Within DFT (LDA), PbH₄ (Cmcm) is found to have an E_f of 0.04 eV atom⁻¹. SbBPAs (R3m) was studied in DFT-r2SCAN, where its E_f equals 0.23 eV atom⁻¹. Within MACE-MPA-0 (machine-learned potential), Sr₂PtO₂S₂ (Imm2) is found to have an E_f of -1.47 eV atom⁻¹. Within PBEsol+SOC, InGe (I4̄m2) is found to have an E_f of 0.17 eV atom⁻¹.